DFT results

the reaction SiH2Cl* → SiH2* + Cl* on Mo(321) by rev-vdW-DF2 (remark: not checked against measurements) => reaction energy (each species adsorbed separately) -1.09 eV
wurtzite-structured Al0.67Sc0.33N(0001) thin film with titanium-terminated TiB2(0001) top and bottom electrodes shorted together, 8 cation planes thick, ordered alloy with zigzag chains of the rarer cation, AlB2-type TiB2 strained to fit the film, abrupt single-domain model by r2SCAN+rVV10 (remark: not checked against measurements) => lower principal strain of the electrode to fit the film (positive if tensile) -6.8 %, higher principal strain of the electrode to fit the film (positive if tensile) -6.3 %
clean Ru(0001), Ti atom (bonded to 4 Br, and to 4 Ru of the surface) of intact adsorbed TiBr4, coverage 0.99 per nm² by RPBE ΔSCF on r2SCAN+rVV10 geometries (remark: not checked against measurements; partly dissociated, with a bond stretched by over 18%; less sure for a transition metal in a compound) => core-level Ti 2p3/2 binding-energy shift (relative to Ti bonded to 4 Br in gaseous TiBr4, after adding the adsorbate-free surface's work function) -4.48 eV
gas-phase dissociative electron attachment e⁻ + BMe2(NSi2H6) → BMe2⁻ + NSi2H6 by CCSD(T)//ωB97X-D3(BJ) (remark: not checked against measurements) => thermochemical threshold energy at 0 K 5.67 eV
tricarbonyl(2,3-dimethylbutadiene)ruthenium adsorbed on bare W(110), coverage 0.88 per nm², intact by vdW-DF2 (remark: at best metastable, as a reacted form is lower in r2SCAN+rVV10) => shortest bond from adsorbate C to surface W 2.18 Å
anatase-type TiO2 containing 2 oxygen vacancies and 2 Ti-site Mg for every 8 formula units, lowest arrangement found, stress-free, space group P21, the ideal anatase cell's axes a ≤ b, single domain at 0 K and fixed strain by r2SCAN+rVV10 with PBEsol's Born charges and ε∞ (remark: this method missed its lab check; the anatase cell is probably only metastable; the anatase cell is partly reconstructed) => lowest principal static permittivity 15.2, middle principal static permittivity 19.1, highest principal static permittivity 22.3
fluorinated bixbyite Y2O3(111) surface (9.3 F/nm²), surface Y atom (bonded to 4 O and 2 F; 0.9 Å below the surface's top heavy atom) by PBEsol ΔSCF on r2SCAN+rVV10 geometries (remark: its lab check passed, but had no case like this; one of several forms of this termination; its calibration, in a metal, may not carry over; less sure for a transition metal in a compound) => core-level Y 3d5/2 binding energy (from the vacuum level, calibrated to one measured line) 161.82 eV
a-InGaZnO4 cooled at a rate of 3 × 10¹² K/s, O atom (neighbours Ga at 1.86 Å (which has 4 O), Ga at 1.99 Å (5 O), In at 2.23 Å (5 O), In at 2.28 Å (5 O); 2.23 Å from the defect) at an O vacancy holding one H (charge -1; as H on metal; the missing O was bonded to 3 In; nearest metals In at 1.6 Å, In at 2.1 Å, In at 2.2 Å, Ga at 2.9 Å and Ga at 3.5 Å) by r2SCAN ΔSCF (remark: not checked against measurements; a learned potential made the glass; metals trap two of the electrons, and in HSE06 such forms are almost never as stable as charge +1; without the cell's charged background, about 0.2 eV higher per unit of positive charge) => core-level O 1s binding-energy shift (relative to its element's mean in the defect-free film) 0.33 eV
β-Si3N4 in P63/m, C on Si's site next to interstitial O, charge -1, spin 1/2, about C1 symmetry by DD-PBE0 on HSE06 geometries (remark: this charge is never the stable one) => net spin on all the C atoms 0.00 electrons, net spin on all the N atoms 0.98 electrons, net spin on all the O atoms 0.00 electrons, net spin on all the Si atoms 0.02 electrons
bare Si(100), with buckled dimers (p(2×2)), N atom (bonded to 2 N) of intact adsorbed benzotriazole, coverage 0.85 per nm² by PBEsol ΔSCF on r2SCAN+rVV10 geometries (remark: not checked against measurements; less sure, as electrons probably drifted into a level that the hole pulls down) => core-level N 1s binding-energy shift (relative to N bonded to 2 N in gaseous benzotriazole) -0.72 eV
gas-phase reaction Al(CH3CH(CH2)CH3)2(Me-amd) → Al(CH3NC(CH2)NCH3)(CH3CH(CH2)CH3) + CH3CH(CH3)CH3, Me-amd: N,N'-dimethylacetamidinate by CCSD(T)//PBE0-D3(BJ) (remark: not checked against measurements) => reaction enthalpy at 298 K 129.4 kJ/mol
the gas-phase oxidative addition Pt(CH3)2(cod) + CH4 → PtH(CH3)3(cod), cod: 1,5-cyclooctadiene by ωB97X-D3(BJ) (remark: the path may end in a higher isomer of the product) => Hirshfeld charge on the Pt in the product 0.48 e
orthorhombic ordered Hf0.5Zr0.5O2 in Cmmm, substitutional W impurity at the Zr site by DD-RSH-CAM (remark: spin-orbit coupling matters here, and is left out; less sure for a partly filled d or f shell) => transition level above valence band (+2/+1) 3.59 eV, transition level below conduction band (+2/+1) 2.86 eV, transition level above valence band (+1/0) 4.18 eV, transition level below conduction band (+1/0) 2.27 eV, transition level above valence band (0/-1) 4.74 eV, transition level below conduction band (0/-1) 1.71 eV
V_O defect in amorphous In-Ga-Zn oxide, In/Ga/Zn = 10/1/1, 177-atom sample no. 2 by DFT (r2SCAN) (remark: a learned potential made the glass; not checked against measurements) => long-range migration barrier from the deepest site (charge +2) 1.23 eV
[Ta(C7H5O2)(OH)4(H2O)](aq), octahedral, singlet, ligand bound by 1 carboxyl O; ligand, in any protonation state: benzoate by ωB97M-V/SMD//B3LYP-D4 with 12 explicit outer waters => total intrinsic atomic orbital charge on the outer waters 0.13 e
Kr + Re system (two neutral atoms in free space), lowest electronic state found, relative to the separate atoms by scalar-relativistic r2SCAN (remark: not checked against measurements) => interaction energy (0.35 Å apart) 9190.3 eV, interaction energy (0.4 Å apart) 6302.1 eV, interaction energy (0.45 Å apart) 4448.8 eV, interaction energy (0.5 Å apart) 3177.4 eV, interaction energy (0.6 Å apart) 1665.4 eV, interaction energy (0.7 Å apart) 942.0 eV
the reaction cyclo[C(CH3)(SiCl2)CHCHCHCH]* → (MeCp)* + SiCl2* on Si-terminated PtSi(011) (axes b < a < c) by optB88-vdW//rev-vdW-DF2 (remark: not checked against measurements) => reaction energy (each species adsorbed separately) 0.50 eV
clean m-HfO2(001), etch step *Hf + *OH + HBr(g) → *Hf-Br + H2O(g) (HBr turning OH into H2O; once the site has reacted with 1 HBr), 1.06 nm² cell by HSE06-D3(BJ)//r2SCAN+rVV10 (remark: not checked against measurements; a higher saddle may lie on the way; a lower path may exist; the reference surface relaxed to a lower form; the saddle covers only a later part of the step; the surface is metastable, as it has a lower form) => activation barrier (from the adsorbed state) 0.39 eV, transition-state energy (relative to the separated reactants) -0.30 eV, overall barrier (largest rise from any state to a later one, desorption included) 0.39 eV
gas-phase reaction ScCp2Cl → ScCpCl + Cp by RPBE//PBE0-D3(BJ) (remark: not checked against measurements) => reaction enthalpy at 298 K 338.0 kJ/mol
hydroxylated (101) surface of α-cristobalite SiO2, 4.9 OH nm⁻², all single silanols, reaction O-HfCl2(OH)* + H2O → O-HfCl(OH)2* + HCl (co-reactant's ligand exchange; following O-H* + HfCl4 → O-HfCl3* + HCl and then O-HfCl3* + H2O → O-HfCl2(OH)* + HCl; the grafted Hf is bonded to one O and one OH of the surface), 1.63 nm² cell by ωB97M-V//r2SCAN+rVV10 (remark: r2SCAN+rVV10 missed its lab check on barriers) => activation barrier (from the adsorbed state) 1.00 eV, transition-state energy (relative to the separated reactants) 0.19 eV, reverse barrier (from the adsorbed products) 0.16 eV, overall barrier (largest rise from any state to a later one, desorption included) 1.10 eV
atomic H adsorbed on bare wurtzite ZnO(10-10), coverage 0.75 per nm² by rev-vdW-DF2//r2SCAN+rVV10 (remark: not checked against measurements; a self-trapped state could be lower; the gap nearly closes, so it's sensitive to the cell and method) => adsorption energy (negative if bound) -2.74 eV, adsorption energy (against half a free H2 molecule) -0.31 eV
thin melt-quenched Rh2O3 film on fcc Rh(100), layer of 43 atoms per nm², mean of 2 samples, 116 Å² surface cell by DFT (r2SCAN) (remark: not checked against measurements; a learned potential made the layer) => fraction of reflected electrons that keep their in-plane wavevector 0.24, fraction of electrons reflected into another band 0.51
gas-phase dissociation MoCp(allyl) → Mo(allyl) + Cp by r2SCAN-D4//ωB97X-D3(BJ) (remark: not checked against measurements; a ground state's spin is unsure) => bond dissociation energy at 0 K 3.94 eV
cubic Al in Fm-3m, (100) slab, unreconstructed by LDA on rescaled PBEsol geometries (remark: not checked against measurements) => surface energy 1.10 J/m² [measured: Al (fcc, Fm-3m): mean surface energy = 1.14 J/m²]
GeAsSe in Pnna, Sb on Se's site by hybrid DFT (HSE06) (remark: not checked against measurements) => emission width at 300 K (hole capture at charge -1) 0.21 eV
the reaction Cu(hfac)2* → Cu(hfac)* + hfac* on Al-terminated θ-CuAl2(001) precovered with 3.8 CH3 per nm², 1.83 nm² cell, hfac: hexafluoroacetylacetonate by harmonic transition-state theory on RPBE//rev-vdW-DF2 (remark: the surface itself rearranges; it may split as it lands; the saddle has no imaginary mode on a rigid slab; the search may have missed a lower arrangement of the layer; may be too fast, as any rise to the separated fragments isn't counted) => log10 of the forward rate constant in s⁻¹ (200 °C) 10.8, log10 of the forward rate constant in s⁻¹ (300 °C) 11.1, log10 of the forward rate constant in s⁻¹ (400 °C) 11.3
atomic F adsorbed on bare anatase TiO2(101), coverage 0.86 per nm² by r2SCAN+rVV10 => deformation energy of the surface 2.31 eV, interaction energy of the deformed adsorbate and surface -4.22 eV, nonlocal dispersion term of the adsorption energy -0.05 eV, zero-point energy change on adsorption 0.06 eV, highest harmonic wavenumber of the adsorbate 728 cm-1
SnH2(CO)(g) dissociating to SnH2(g) and CO(g) by ωB97M-V//ωB97X-D3(BJ) (remark: not checked against measurements) => bond dissociation energy at 0 K 0.38 eV
a 4-atom Co cluster on monolayer WS2, lowest form found, unreacted with the surface by DFT (PBEsol) (remark: the same calculation in r2SCAN+rVV10 missed its lab check) => binding energy per atom against isolated adatoms (positive if bound) 0.61 eV, energy per atom relative to the bulk metal 2.04 eV, binding energy per atom against free atoms (positive if bound) 3.78 eV
elementary step SiH2Br* → SiH2* + Br* on Si-terminated MoSi2(10-11) (hexagonal phase) by RPBE//rev-vdW-DF2 (remark: not checked against measurements; the surface itself rearranges) => reaction energy (each species adsorbed separately) -0.57 eV
an O vacancy holding one H in amorphous Ga2O3, charge -1, with H bonded to Ga at 1.62 Å, Ga at 1.70 Å, and 2.36 Å from the nearest O by DFT (r2SCAN) (remark: a learned potential made the glass; this method's wavenumbers just missed their lab check) => highest harmonic wavenumber of H 1938 cm-1, Bader charge of H -0.48 e
bare Cu(111), reaction Hf(NMe2)4 → C8H23HfN4* + H* (by C-H scission; Hf(NMe2)4 = tetrakis(dimethylamido)hafnium) at a full inhibitor layer of hexafluoroacetylacetone (enol) (bound by Hhfac → C5HO2F6* + ½ H2; 2.7 per nm²), less one molecule per cell,, 1.48 nm² cell, gas at 10 Pa by transition-state theory on rev-vdW-DF2//r2SCAN+rVV10 (remark: not checked against measurements; a product has no bond to the surface, and might desorb; an unconfirmed saddle; the inhibitors move aside, over an unknown barrier; with estimated vibrations) => log10 of the reverse rate constant in s⁻¹ (250 °C) 8.8